Simulation summary

Calculations on orthorhombic LiCN(011) (Pnma, #62) with r2SCAN+rVV10 yield a surface energy σ of 0.23 J m⁻².